Computed values

r2SCAN predicts that an O atom (bonded to 1 In, 1 Ga and 1 Zn at 1.86 to 2.14 Å) in amorphous mixed oxide of indium, gallium and zinc in the atomic proportions 2:1:2 (defect-free, melt-quenched sample 5) (remark: such values missed their lab check; a learned potential made the glass) has a ¹⁷O quadrupole coupling constant (C_Q) of 5.23 MHz and a quadrupolar asymmetry parameter ηQ of 0.23.